DFT results

crystal	case	functional	remark	result
β-Si3N4(0001) termination carrying 6.0 OH + 6.0 NH per nm²	surface O atom (bonded to H and Si, and to Mg of the adsorbate; donating an H bond to N; level with the adsorbate-free surface's top heavy atom) beside intact adsorbed MgCp2, coverage 0.67 per nm²	HSE06 ΔSCF on r2SCAN+rVV10 geometries	its lab check passed, but had no case like this; the surface is metastable, as it has a lower form	core-level O 1s binding energy (from the vacuum level of the adsorbate-free surface, calibrated to one measured line) 538.00 eV
amorphous HfO2 with 6.7 OH per nm²	surface O atom (bonded to H and 2 Hf, and to Zr of the adsorbate; 1.1 Å below the adsorbate-free surface's top heavy atom) beside the adsorbed product of the step O-H* + Zr(NMe2)4 → O-Zr(NMe2)3* + HNMe2, coverage 0.84 per nm²	r2SCAN ΔSCF on r2SCAN+rVV10 geometries	its lab check passed, but had no case like this; one small patch, and a learned potential made the glass; the product may have lower forms	core-level O 1s binding energy (from the vacuum level of the adsorbate-free surface, calibrated to one measured line) 536.85 eV; core-level O 1s binding-energy shift (relative to the substrate's own line) 2.50 eV; initial-state part of the O 1s shift (relative to the substrate's own line) 1.54 eV; final-state (screening) part of the O 1s shift (relative to the substrate's own line) 0.96 eV
bare W(110)	O atom (bonded to 3 W of the surface) of reacted SOCl2 (split into S (on W), O (on W) and 2 × Cl (on W)), coverage 0.88 per nm²	r2SCAN ΔSCF on r2SCAN+rVV10 geometries	its lab check passed, but had no case like this; other products may be lower	core-level O 1s binding energy (from the Fermi level, calibrated to one measured line) 530.51 eV
hydroxylated monoclinic ZrO2(-111) surface (4.5 bridging OH/nm²)	O atom (bonded to C and Si, and to Zr of the surface; accepting an H bond from O) of intact adsorbed SiMe3(OEt), coverage 0.75 per nm²	PBEsol ΔSCF on r2SCAN+rVV10 geometries	its lab check passed, but had no case like this; a bond of the surface opens	core-level O 1s binding energy (from the vacuum level of the adsorbate-free surface, calibrated to one measured line) 537.73 eV; core-level O 1s binding-energy shift (relative to the substrate's own line) 2.90 eV
bare rutile TiO2(110)	surface O atom (bonded to 2 Ti, and to Zn of the adsorbate; level with the adsorbate-free surface's top heavy atom; one of 2 alike) beside the adsorbed product of the step ZnEt2 → ZnEt* + Et*, coverage 0.87 per nm²	HSE06 ΔSCF on r2SCAN+rVV10 geometries	its lab check passed, but had no case like this; the product may have lower forms	core-level O 1s binding energy (from the vacuum level of the adsorbate-free surface, calibrated to one measured line) 535.63 eV; core-level O 1s binding-energy shift (relative to the substrate's own line) -0.51 eV
amorphous Ta2O5 with 4.7 OH per nm²	surface O atom (bonded to 2 Ta; 1.9 Å below the adsorbate-free surface's top heavy atom) beside the adsorbed product of the step O-Ti(NMe2)3* + H2O → O-Ti(NMe2)2(OH)* + HNMe2 (earlier: Ti(NMe2)4 binds at O-H and loses NMe2 as HNMe2), coverage 0.79 per nm²	r2SCAN ΔSCF on r2SCAN+rVV10 geometries	its lab check passed, but had no case like this; one small patch, and a learned potential made the glass; the surface is metastable, as it has a lower form; the product may have lower forms	core-level O 1s binding energy (from the vacuum level of the adsorbate-free surface, calibrated to one measured line) 534.96 eV; core-level O 1s binding-energy shift (relative to the substrate's own line) -0.27 eV; initial-state part of the O 1s shift (relative to the substrate's own line) -0.26 eV; final-state (screening) part of the O 1s shift (relative to the substrate's own line) -0.01 eV
amorphous InGaZnO4 with 6.9 OH per nm²	surface O atom (bonded to Ga, and to Ti of the adsorbate; 0.4 Å below the adsorbate-free surface's top heavy atom) beside the adsorbed product of the step O-TiCl3* + H2O → O-TiCl2(OH)* + HCl (earlier: TiCl4 binds at O-H and loses Cl as HCl), coverage 0.86 per nm²	HSE06 ΔSCF on r2SCAN+rVV10 geometries	its lab check passed, but had no case like this; one small patch, and a learned potential made the glass; the surface is metastable, as it has a lower form; the product may have lower forms	core-level O 1s binding energy (from the vacuum level of the adsorbate-free surface, calibrated to one measured line) 535.79 eV; core-level O 1s binding-energy shift (relative to the substrate's own line) 1.25 eV
OH-terminated AlN(0001) with H2O replacing OH on one in four of the top Al atoms	surface O atom (bonded to 2 H and Al; donating 2 H bonds to O; level with the adsorbate-free surface's top heavy atom; O-Al 1.79 Å) beside reacted acetic acid (split into C2H3O2 (on Al) and H (on O)), coverage 1.00 per nm²	PBEsol ΔSCF on r2SCAN+rVV10 geometries	its lab check passed, but had no case like this; the slab has an unscreened polarization field; the surface is metastable, as it has a lower form; the slab's own field lowers the top's lines by roughly 0.55 eV against the substrate's; other products may be lower	core-level O 1s binding energy (from the vacuum level of the adsorbate-free surface, calibrated to one measured line) 537.03 eV
α-cristobalite SiO2(101) with 4.9 single silanols per nm²	O atom (in C9H24N3O3Zr; bonded to O and C; accepting 2 H bonds from O) of the adsorbed product of the step O-Zr(NEtMe)3* + O3 → O-Zr(NEtMe)2(NMeCHMe-OOOH)* (earlier: Zr(NEtMe)4 binds at O-H and loses NEtMe as HNEtMe), coverage 0.61 per nm²	PBEsol ΔSCF on r2SCAN+rVV10 geometries	its lab check passed, but had no case like this; the product may have lower forms; less sure, as electrons probably drifted into a level that the hole pulls down	core-level O 1s binding energy (from the vacuum level of the adsorbate-free surface, calibrated to one measured line) 538.56 eV; core-level O 1s binding-energy shift (relative to the substrate's own line) 0.62 eV
amorphous Al2O3 MIM capacitor with Pt(111) electrodes	O atom (bonded to 3 Al at 1.84 to 2.27 Å and 1 Pt at 2.12 Å; 2.5 Å into the amorphous Al2O3 from the electrode's outer plane) in a stack	LAK ΔSCF on r2SCAN geometries	atoms' shifts narrowly missed their lab check; one small model of the interface; the oxide's binding energies are probably too high	core-level O 1s binding energy (from the Fermi level, calibrated to one measured line) 529.48 eV
hydroxylated rutile SnO2(110) slab, 4.7 terminal OH and 4.7 μ-OH per nm²	O atom (in HOZn; bonded to H and Zn; accepting an H bond from O) of the adsorbed product of the step O-ZnEt* + H2O → O-Zn(OH)* + C2H6 (earlier: ZnEt2 binds at O-H and loses Et as C2H6), coverage 0.78 per nm²	r2SCAN ΔSCF on r2SCAN+rVV10 geometries	its lab check passed, but had no case like this; the product may have lower forms	core-level O 1s binding energy (from the vacuum level of the adsorbate-free surface, calibrated to one measured line) 536.28 eV; core-level O 1s binding-energy shift (relative to the substrate's own line) 0.28 eV; initial-state part of the O 1s shift (relative to the substrate's own line) -1.20 eV; final-state (screening) part of the O 1s shift (relative to the substrate's own line) 1.48 eV
m-HfO2(001) with TiN(111) top and bottom electrodes	added O atom (bonded to 1 Hf at 1.97 Å and 3 Ti at 2.01 to 2.09 Å; 0.9 Å outside the electrode's outer plane) at interstitial O (0.9 Å outside the electrode's outer plane) in a stack	r2SCAN ΔSCF	atoms' shifts narrowly missed their lab check; one small model of the interface; the oxide's binding energies are probably too high	core-level O 1s binding energy (from the Fermi level, calibrated to one measured line) 531.23 eV
hydroxylated α-Al2O3(0001), with 15.3 bridging OH per nm²	surface O atom (bonded to 2 Al, and to W of the adsorbate; level with the adsorbate-free surface's top heavy atom) beside the adsorbed product of the step O-H* + O-WCl4* → (O)2WCl3* + HCl (earlier: WCl5 binds at O-H and loses Cl as HCl), coverage 0.73 per nm²	r2SCAN ΔSCF on r2SCAN+rVV10 geometries	its lab check passed, but had no case like this; the product may have lower forms	core-level O 1s binding energy (from the vacuum level of the adsorbate-free surface, calibrated to one measured line) 534.29 eV; core-level O 1s binding-energy shift (relative to the substrate's own line) 0.05 eV; initial-state part of the O 1s shift (relative to the substrate's own line) 0.63 eV; final-state (screening) part of the O 1s shift (relative to the substrate's own line) -0.58 eV
fluorinated bixbyite Y2O3(111) with a bridging fluorine density of 3.1 × 10¹⁴ cm⁻²	surface O atom (bonded to H and 3 Y; 0.5 Å below the adsorbate-free surface's top heavy atom) beside reacted EtSH (split into C2H5S (on Y) and H (on O)), coverage 0.52 per nm²	PBEsol ΔSCF on r2SCAN+rVV10 geometries	its lab check passed, but had no case like this; other products may be lower	core-level O 1s binding energy (from the vacuum level of the adsorbate-free surface, calibrated to one measured line) 536.77 eV; core-level O 1s binding-energy shift (relative to the substrate's own line) 2.55 eV
pristine Pt(111)	O atom (in C4O4W; bonded to C; one of 4 alike) of the adsorbed product of the step W(CO)5* → W(CO)4* + CO* (earlier: W(CO)6 dissociates at its bond to CO), coverage 0.94 per nm²	r2SCAN ΔSCF on r2SCAN+rVV10 geometries	its lab check passed, but had no case like this; the program warned about the relaxation's electronic state; the product may have lower forms	core-level O 1s binding energy (from the Fermi level, calibrated to one measured line) 531.61 eV
amorphous Si2N2O with surface densities of 1.7 NH2, 3.4 OH and 3.4 NH per nm²	surface O atom (bonded to Si, and to Hf of the adsorbate; accepting an H bond from N; 0.3 Å below the adsorbate-free surface's top heavy atom) beside intact adsorbed HfI4, coverage 0.85 per nm²	HSE06 ΔSCF on r2SCAN+rVV10 geometries	its lab check passed, but had no case like this; one small patch, and a learned potential made the glass; the surface is metastable, as it has a lower form; a bond of the surface opens	core-level O 1s binding energy (from the vacuum level of the adsorbate-free surface, calibrated to one measured line) 535.31 eV; core-level O 1s binding-energy shift (relative to the substrate's own line) -1.00 eV